DFT results

formula; space group; system; theory; remark; result
elemental silicon; -; interstitial Si paired with a substitutional As atom, net spin 1 μB at charge 0 and 0 μB at charge -1; DD-r2SCAN; "it has rearranged away from the named sites; other motions may carry the capture; one vibration describes it poorly; such barriers missed their lab check, and real ones can be far lower"; "activation barrier for capture of an electron at charge 0, Marcus model 0.14 eV; Marcus barrier for hole capture in charge state -1 0.85 eV"
rutile TiO2; P42/mnm; Fe on Ti's site, net spin 4 μB at charge 0 and 5 μB at charge -1; r2SCAN; "the carrier changes its orbital on the way; depends on the cell's size; the host also self-traps holes; such barriers missed their lab check, and real ones can be far lower"; Marcus barrier for hole capture in charge state -1 0.05 eV